## Ti3Ni2Pd2P4 [Pm]
DFT (r2SCAN) results
nearest-neighbour bond length d(Ni–P): 2.23 Å
nearest-neighbour bond length d(Pd–P): 2.34 Å
nearest-neighbour bond length d(Ti–P): 2.39 Å